Computed values

According to MACE-MPA-0 (machine-learned potential), MgZn2Se3 (P-3m1) has a bulk elastic modulus of 68 GPa.
According to PET-OMAD-S (machine-learned potential), Mg4Ag3 (I4/mmm) has a bulk elastic modulus of 59 GPa.
According to MACE-MPA-0 (machine-learned potential), Ta4RhNi (I422, no. 97) has a bulk elastic modulus of 247 GPa.
According to LDA, PbZrS3 (Pm-3m, no. 221) has a bulk elastic modulus of 89 GPa.
According to PET-OMat-S (machine-learned potential), TaW2Mo3Co7 (R3m, no. 160) has a bulk elastic modulus of 230 GPa.
At the LDA level, Hf2Sn (P6_3/mmc, no. 194) shows a bulk elastic modulus of 132 GPa.
According to GGA-PBEsol, Au2GaAl2 (Cmc2_1, no. 36) has a bulk elastic modulus of 95 GPa.
According to MACE-MPA-0 (machine-learned potential), Mg2LuBiO6 (R3) has a bulk elastic modulus of 133 GPa.
At the GGA-PBEsol level, L10 MnAl shows a bulk elastic modulus of 146 GPa.
According to SG4, Sn4SSe2Te (P4/mmm) has a bulk elastic modulus of 55 GPa.
According to PET-MAD-S 1.6 (machine-learned potential), LiYCu4 (F-43m, no. 216) has a bulk elastic modulus of 91 GPa.
According to EAM (force field), ordered W0.125Mo0.875 (Fm-3m, no. 225) (remark: doubtful: the cell is unstable against strain in DFT) has a bulk elastic modulus of 135 GPa.
According to r²SCAN, In2Al2P3Sb (Cm) (on the lattice of Ga2Al2P3Sb) has a bulk elastic modulus of 106 GPa.
At the PET-OMAD-S (machine-learned potential) level, YIn3N4 (Pm-3m) shows a bulk elastic modulus of 159 GPa.
At the SevenNet-l3i5 (machine-learned potential) level, Nb2Pt (P4/nmm, no. 129) shows a bulk elastic modulus of 182 GPa.
According to r²SCAN, ZrCuAl (Imma, no. 74) has a bulk elastic modulus of 127 GPa.
At the PET-MAD-S 1.6 (machine-learned potential) level, ordered NaMg0.5Hg0.5F3 (R3, no. 146) (ordered R3 structure with 77% unlike-atom pairs) shows a bulk elastic modulus of 63 GPa.
According to GGA-PBEsol, Sr4Bi2S (I4/mmm, no. 139) has a bulk elastic modulus of 34 GPa.
According to MACE-MPA-0 (machine-learned potential), Zr2MnIr2RhAl2 (P-4m2) has a bulk elastic modulus of 171 GPa.
At the GGA-PBEsol level, VFeCo6 (P-6m2, no. 187) (remark: doubtful) shows a bulk elastic modulus of 153 GPa.
At the MACE-MPA-0 (machine-learned potential) level, Ni3AgCu2Al2 (Pmmm, no. 47) (with the lattice vectors of Pt3AgCu2Al2) shows a bulk elastic modulus of 67 GPa.
According to r2SCAN+D3(BJ), HgTeSe2 (C2/m) has a bulk elastic modulus of 33 GPa.
At the GGA-PBEsol level, Ti3SiGe (Cmcm, no. 63) shows a bulk elastic modulus of 132 GPa.
According to GGA-PBEsol, half-Heusler NbIrGe has a bulk elastic modulus of 208 GPa.
According to HSE06, ordered AgZnAl0.5Ga0.5Se3 (P1, no. 1) has a bulk elastic modulus of 57 GPa.
According to GGA-PBEsol, FeCo2Ga3 (P4/mmm, no. 123) has a bulk elastic modulus of 202 GPa.
At the HSE06 level, LaRhSiP (P4/nmm, no. 129) shows a bulk elastic modulus of 109 GPa.
At the PET-OMat-S (machine-learned potential) level, CoPd3 (Cmmm) shows a bulk elastic modulus of 148 GPa.
At the rVV10 level, TaNb2WSe8 (Pmm2, no. 25) shows a bulk elastic modulus of 47 GPa.
At the PET-OMat-S (machine-learned potential) level, Ta2WRu4Co (C2/m, no. 12) shows a bulk elastic modulus of 254 GPa.
According to r²SCAN, ordered SnS0.25Te0.75 (R3m, no. 160) has a bulk elastic modulus of 18 GPa.
According to HSE06, PbZn2O3 (Immm, no. 71) has a bulk elastic modulus of 135 GPa.